monoclinic ZrO2 (P21/c), Ga on Zr's site next to N on O's site, charge +1, spin 1/2, on the O site with 3 Zr at a mean 2.09 Å, about C1 symmetry, nucleus: Zr with 6 O at 2.03 to 2.30 Å and 1 N at 2.23 Å, 2.23 Å from the atom with the most spin; r2SCAN on HSE06 geometries (remark: this charge is never the stable one); ⁹¹Zr quadrupole coupling constant C_Q -51.9 MHz; Voronoi spin population of the atom -0.012 electrons